Relaxed structures from a DFT study of these cases, among others:
- a bilayer of GaSe-type In2SeTe (Se-In-In-Te from the bottom) in AbbA BccB stacking; sites lettered from the bottom, anions in capitals
- a bilayer of GaSe-type In2SeTe (Se-In-In-Te from the bottom) in AbbA CaaC stacking; sites lettered from the bottom, anions in capitals
- a bilayer of GaSe-type In2SeTe (Se-In-In-Te from the bottom) midway between AbbA BccB and AbbA CaaC stacking; sites lettered from the bottom, anions in capitals
- a bilayer of GaSe-type In2SeTe (Se-In-In-Te from the bottom) in AbbA AbbA stacking; sites lettered from the bottom, anions in capitals
- a bilayer of GaSe-type In2SeTe (Se-In-In-Te from the bottom) sliding from AbbA BccB to AbbA CaaC stacking; sites lettered from the bottom, anions in capitals
- a bilayer of GaSe-type In2SeTe (Se-In-In-Te from the bottom) with its upper layer shifted 1/6 of the cell's long diagonal from AbbA AbbA stacking; sites lettered from the bottom, anions in capitals
- a bilayer of GaSe-type In2SeTe (Se-In-In-Te from the bottom) with its upper layer shifted 5/12 of the cell's long diagonal from AbbA AbbA stacking; sites lettered from the bottom, anions in capitals
- a bilayer of GaSe-type In2SeTe (Se-In-In-Te from the bottom) with its upper layer shifted 7/12 of the cell's long diagonal from AbbA AbbA stacking; sites lettered from the bottom, anions in capitals

They can include metastable forms, forms that only their symmetry keeps from distorting, and reference structures, such as a clean host or a free molecule. Many lattices were held, and may come from another functional.

A free-standing sheet (4 In, 2 Se and 2 Te atoms), relaxed in r2SCAN+rVV10:
8
Lattice="3.5976 -2.0771 0 3.5976 2.0771 0 0 0 29" pbc="T T F"
Se 0 0 7.022
In 2.398 0 8.22
In 2.398 0 11.004
Te 0 0 12.475
Se 0 0 16.527
In 2.398 0 17.727
In 2.398 0 20.511
Te 0 0 21.978

A free-standing sheet (4 In, 2 Se and 2 Te atoms), relaxed in r2SCAN+rVV10 with the layers' lateral shift held:
8
Lattice="3.5976 -2.0771 0 3.5976 2.0771 0 0 0 29" pbc="T T F"
Se 0.025 0 7.193
In 2.424 0 8.391
In 2.375 0 11.176
Te 7.167 0 12.645
Se 1.225 0 16.356
In 3.618 0 17.555
In 3.575 0 20.339
Te 1.176 0 21.807

A free-standing sheet (4 In, 2 Se and 2 Te atoms), relaxed in r2SCAN+rVV10:
8
Lattice="3.5976 -2.0771 0 3.5976 2.0771 0 0 0 29" pbc="T T F"
Se 0 0 7.435
In 2.398 0 8.633
In 2.398 0 11.417
Te 0 0 12.886
Se 2.398 0 16.115
In 4.797 0 17.314
In 4.797 0 20.098
Te 2.398 0 21.565

A free-standing sheet (4 In, 2 Se and 2 Te atoms), relaxed in r2SCAN+rVV10 with the layers' lateral shift held:
8
Lattice="3.5976 -2.0771 0 3.5976 2.0771 0 0 0 29" pbc="T T F"
Se 7.181 0 7.391
In 2.383 0 8.589
In 2.414 0 11.373
Te 0.015 0 12.842
Se 2.987 0 16.159
In 5.391 0 17.358
In 5.405 0 20.142
Te 3.006 0 21.609

A free-standing sheet (4 In, 2 Se and 2 Te atoms), relaxed in r2SCAN+rVV10 with the layers' lateral shift held:
8
Lattice="3.5976 -2.0771 0 3.5976 2.0771 0 0 0 29" pbc="T T F"
Se 7.191 0 7.352
In 2.394 0 8.549
In 2.405 0 11.334
Te 0.003 0 12.802
Se 3.601 0 16.198
In 6.003 0 17.397
In 5.99 0 20.181
Te 3.593 0 21.649

A free-standing sheet (4 In, 2 Se and 2 Te atoms), relaxed in r2SCAN+rVV10 with the layers' lateral shift held:
8
Lattice="3.5976 -2.0771 0 3.5976 2.0771 0 0 0 29" pbc="T T F"
Se 0.008 0 7.381
In 2.407 0 8.579
In 2.393 0 11.363
Te 7.185 0 12.83
Se 4.212 0 16.169
In 6.611 0 17.368
In 6.581 0 20.152
Te 4.183 0 21.62

A free-standing sheet (4 In, 2 Se and 2 Te atoms), relaxed in r2SCAN+rVV10:
8
Lattice="3.5976 -2.0771 0 3.5976 2.0771 0 0 0 29" pbc="T T F"
Se 0 0 7.417
In 2.398 0 8.614
In 2.398 0 11.399
Te 0 0 12.865
Se 4.797 0 16.134
In 0 0 17.333
In 0 0 20.117
Te 4.797 0 21.585

A free-standing sheet (4 In, 2 Se and 2 Te atoms), relaxed in r2SCAN+rVV10 with the layers' lateral shift held:
8
Lattice="3.5976 -2.0771 0 3.5976 2.0771 0 0 0 29" pbc="T T F"
Se 7.172 0 7.192
In 2.375 0 8.39
In 2.418 0 11.175
Te 0.026 0 12.644
Se 5.968 0 16.357
In 1.175 0 17.557
In 1.225 0 20.34
Te 6.022 0 21.808

A free-standing sheet (4 In, 2 Se and 2 Te atoms), relaxed in rev-vdW-DF2:
8
Lattice="3.6227 -2.0915 0 3.6227 2.0915 0 0 0 29" pbc="T T F"
Se 0 0 7.022
In 2.415 0 8.24
In 2.415 0 11.043
Te 0 0 12.53
Se 0 0 16.471
In 2.415 0 17.694
In 2.415 0 20.496
Te 0 0 21.978

A free-standing sheet (4 In, 2 Se and 2 Te atoms), relaxed in rev-vdW-DF2 with the layers' lateral shift held:
8
Lattice="3.6227 -2.0915 0 3.6227 2.0915 0 0 0 29" pbc="T T F"
Se 0.031 0 7.202
In 2.447 0 8.419
In 2.387 0 11.222
Te 7.211 0 12.709
Se 1.239 0 16.291
In 3.646 0 17.515
In 3.595 0 20.316
Te 1.18 0 21.799

A free-standing sheet (4 In, 2 Se and 2 Te atoms), relaxed in rev-vdW-DF2:
8
Lattice="3.6227 -2.0915 0 3.6227 2.0915 0 0 0 29" pbc="T T F"
Se 0 0 7.452
In 2.415 0 8.669
In 2.415 0 11.472
Te 0 0 12.958
Se 2.415 0 16.04
In 4.83 0 17.264
In 4.83 0 20.067
Te 2.415 0 21.55

A free-standing sheet (4 In, 2 Se and 2 Te atoms), relaxed in rev-vdW-DF2 with the layers' lateral shift held:
8
Lattice="3.6227 -2.0915 0 3.6227 2.0915 0 0 0 29" pbc="T T F"
Se 7.226 0 7.402
In 2.395 0 8.619
In 2.435 0 11.422
Te 0.02 0 12.908
Se 3.005 0 16.09
In 5.427 0 17.314
In 5.444 0 20.117
Te 3.029 0 21.6

A free-standing sheet (4 In, 2 Se and 2 Te atoms), relaxed in rev-vdW-DF2 with the layers' lateral shift held:
8
Lattice="3.6227 -2.0915 0 3.6227 2.0915 0 0 0 29" pbc="T T F"
Se 7.238 0 7.363
In 2.407 0 8.58
In 2.425 0 11.383
Te 0.006 0 12.868
Se 3.627 0 16.13
In 6.048 0 17.354
In 6.03 0 20.156
Te 3.616 0 21.639

A free-standing sheet (4 In, 2 Se and 2 Te atoms), relaxed in rev-vdW-DF2 with the layers' lateral shift held:
8
Lattice="3.6227 -2.0915 0 3.6227 2.0915 0 0 0 29" pbc="T T F"
Se 0.009 0 7.392
In 2.424 0 8.61
In 2.409 0 11.413
Te 7.233 0 12.896
Se 4.244 0 16.101
In 6.66 0 17.325
In 6.623 0 20.127
Te 4.209 0 21.61

A free-standing sheet (4 In, 2 Se and 2 Te atoms), relaxed in rev-vdW-DF2:
8
Lattice="3.6227 -2.0915 0 3.6227 2.0915 0 0 0 29" pbc="T T F"
Se 0 0 7.423
In 2.415 0 8.641
In 2.415 0 11.444
Te 0 0 12.926
Se 4.83 0 16.07
In 0 0 17.294
In 0 0 20.097
Te 4.83 0 21.579

A free-standing sheet (4 In, 2 Se and 2 Te atoms), relaxed in rev-vdW-DF2 with the layers' lateral shift held:
8
Lattice="3.6227 -2.0915 0 3.6227 2.0915 0 0 0 29" pbc="T T F"
Se 7.219 0 7.196
In 2.388 0 8.414
In 2.438 0 11.217
Te 0.031 0 12.703
Se 6.004 0 16.297
In 1.179 0 17.52
In 1.239 0 20.321
Te 6.068 0 21.804

A free-standing sheet (4 In, 2 Se and 2 Te atoms), relaxed in optB86b-vdW:
8
Lattice="3.6107 -2.0846 0 3.6107 2.0846 0 0 0 29" pbc="T T F"
Se 0 0 7.024
In 2.407 0 8.248
In 2.407 0 11.044
Te 0 0 12.537
Se 0 0 16.464
In 2.407 0 17.693
In 2.407 0 20.489
Te 0 0 21.976

A free-standing sheet (4 In, 2 Se and 2 Te atoms), relaxed in optB86b-vdW with the layers' lateral shift held:
8
Lattice="3.6107 -2.0846 0 3.6107 2.0846 0 0 0 29" pbc="T T F"
Se 0.033 0 7.2
In 2.441 0 8.424
In 2.377 0 11.22
Te 7.185 0 12.711
Se 1.236 0 16.289
In 3.635 0 17.518
In 3.582 0 20.313
Te 1.175 0 21.801

A free-standing sheet (4 In, 2 Se and 2 Te atoms), relaxed in optB86b-vdW:
8
Lattice="3.6107 -2.0846 0 3.6107 2.0846 0 0 0 29" pbc="T T F"
Se 0 0 7.446
In 2.407 0 8.669
In 2.407 0 11.465
Te 0 0 12.957
Se 2.407 0 16.042
In 4.814 0 17.272
In 4.814 0 20.068
Te 2.407 0 21.556

A free-standing sheet (4 In, 2 Se and 2 Te atoms), relaxed in optB86b-vdW with the layers' lateral shift held:
8
Lattice="3.6107 -2.0846 0 3.6107 2.0846 0 0 0 29" pbc="T T F"
Se 7.202 0 7.399
In 2.387 0 8.623
In 2.427 0 11.419
Te 0.02 0 12.91
Se 2.995 0 16.088
In 5.409 0 17.318
In 5.427 0 20.115
Te 3.02 0 21.603

A free-standing sheet (4 In, 2 Se and 2 Te atoms), relaxed in optB86b-vdW with the layers' lateral shift held:
8
Lattice="3.6107 -2.0846 0 3.6107 2.0846 0 0 0 29" pbc="T T F"
Se 7.214 0 7.358
In 2.399 0 8.581
In 2.417 0 11.378
Te 0.005 0 12.868
Se 3.615 0 16.131
In 6.028 0 17.36
In 6.01 0 20.156
Te 3.604 0 21.644

A free-standing sheet (4 In, 2 Se and 2 Te atoms), relaxed in optB86b-vdW with the layers' lateral shift held:
8
Lattice="3.6107 -2.0846 0 3.6107 2.0846 0 0 0 29" pbc="T T F"
Se 0.009 0 7.389
In 2.416 0 8.612
In 2.401 0 11.409
Te 7.209 0 12.897
Se 4.231 0 16.1
In 6.638 0 17.329
In 6.601 0 20.126
Te 4.194 0 21.613

A free-standing sheet (4 In, 2 Se and 2 Te atoms), relaxed in optB86b-vdW:
8
Lattice="3.6107 -2.0846 0 3.6107 2.0846 0 0 0 29" pbc="T T F"
Se 0 0 7.422
In 2.407 0 8.645
In 2.407 0 11.442
Te 0 0 12.929
Se 4.814 0 16.066
In 0 0 17.296
In 0 0 20.093
Te 4.814 0 21.581

A free-standing sheet (4 In, 2 Se and 2 Te atoms), relaxed in optB86b-vdW with the layers' lateral shift held:
8
Lattice="3.6107 -2.0846 0 3.6107 2.0846 0 0 0 29" pbc="T T F"
Se 7.193 0 7.196
In 2.378 0 8.419
In 2.431 0 11.216
Te 0.033 0 12.707
Se 5.982 0 16.293
In 1.174 0 17.522
In 1.237 0 20.317
Te 6.05 0 21.805

A free-standing sheet (4 In, 2 Se and 2 Te atoms), relaxed in LDA:
8
Lattice="3.5477 -2.0483 0 3.5477 2.0483 0 0 0 28" pbc="T T F"
Se 0 0 6.662
In 2.365 0 7.862
In 2.365 0 10.601
Te 0 0 12.067
Se 0 0 15.932
In 2.365 0 17.138
In 2.365 0 19.876
Te 0 0 21.338

A free-standing sheet (4 In, 2 Se and 2 Te atoms), relaxed in LDA with the layers' lateral shift held:
8
Lattice="3.5477 -2.0483 0 3.5477 2.0483 0 0 0 28" pbc="T T F"
Se 0.02 0 6.837
In 2.385 0 8.036
In 2.348 0 10.775
Te 7.073 0 12.242
Se 1.202 0 15.756
In 3.561 0 16.963
In 3.532 0 19.702
Te 1.166 0 21.164

A free-standing sheet (4 In, 2 Se and 2 Te atoms), relaxed in LDA:
8
Lattice="3.5477 -2.0483 0 3.5477 2.0483 0 0 0 28" pbc="T T F"
Se 0 0 7.125
In 2.365 0 8.323
In 2.365 0 11.063
Te 0 0 12.532
Se 2.365 0 15.466
In 4.73 0 16.675
In 4.73 0 19.415
Te 2.365 0 20.877

A free-standing sheet (4 In, 2 Se and 2 Te atoms), relaxed in LDA with the layers' lateral shift held:
8
Lattice="3.5477 -2.0483 0 3.5477 2.0483 0 0 0 28" pbc="T T F"
Se 7.078 0 7.071
In 2.347 0 8.27
In 2.383 0 11.009
Te 0.018 0 12.477
Se 2.945 0 15.52
In 5.317 0 16.729
In 5.329 0 19.469
Te 2.964 0 20.931

A free-standing sheet (4 In, 2 Se and 2 Te atoms), relaxed in LDA with the layers' lateral shift held:
8
Lattice="3.5477 -2.0483 0 3.5477 2.0483 0 0 0 28" pbc="T T F"
Se 7.09 0 7.027
In 2.359 0 8.225
In 2.373 0 10.965
Te 0.004 0 12.432
Se 3.552 0 15.565
In 5.922 0 16.774
In 5.906 0 19.513
Te 3.541 0 20.976

A free-standing sheet (4 In, 2 Se and 2 Te atoms), relaxed in LDA with the layers' lateral shift held:
8
Lattice="3.5477 -2.0483 0 3.5477 2.0483 0 0 0 28" pbc="T T F"
Se 0.007 0 7.06
In 2.372 0 8.259
In 2.361 0 10.998
Te 7.085 0 12.463
Se 4.155 0 15.533
In 6.521 0 16.741
In 6.487 0 19.48
Te 4.122 0 20.942

A free-standing sheet (4 In, 2 Se and 2 Te atoms), relaxed in LDA:
8
Lattice="3.5477 -2.0483 0 3.5477 2.0483 0 0 0 28" pbc="T T F"
Se 0 0 7.101
In 2.365 0 8.3
In 2.365 0 11.04
Te 0 0 12.503
Se 4.73 0 15.491
In 0 0 16.7
In 0 0 19.439
Te 4.73 0 20.902

A free-standing sheet (4 In, 2 Se and 2 Te atoms), relaxed in LDA with the layers' lateral shift held:
8
Lattice="3.5477 -2.0483 0 3.5477 2.0483 0 0 0 28" pbc="T T F"
Se 7.079 0 6.836
In 2.349 0 8.035
In 2.379 0 10.774
Te 0.02 0 12.241
Se 5.89 0 15.758
In 1.164 0 16.964
In 1.203 0 19.703
Te 5.934 0 21.165

A free-standing sheet (4 In, 2 Se and 2 Te atoms), relaxed in r2SCAN+rVV10 with the layers' lateral shift held:
8
Lattice="3.5976 -2.0771 0 3.5976 2.0771 0 0 0 29" pbc="T T F"
Se 3.595 2.049 7.291
In 2.396 -0.029 8.488
In 2.402 0.025 11.273
Te 3.599 -2.045 12.742
Se 3.601 0.488 16.258
In 6.002 0.494 17.458
In 5.991 0.548 20.242
Te 3.593 0.547 21.709
